First-principles data

amorphous InGaZnO4 (cooled at 3 K/ps), O atom (bonded to 3 In and 1 Ga; 3.30 Å from the defect) at interstitial H (charge -1; as a hydroxyl; nearest metals Ga at 2.4 Å, In at 2.4 Å, Zn at 2.4 Å, In at 2.7 Å and Ga at 3.4 Å) / r2SCAN (remark: such values missed their lab check; a learned potential made the glass; metals trap two of the electrons, and in HSE06 such forms are almost never as stable as charge +1; includes a lasting rearrangement of the glass) / nuclear quadrupole coupling constant C_Q of ¹⁷O: 3.50 MHz / electric field gradient asymmetry parameter: 0.83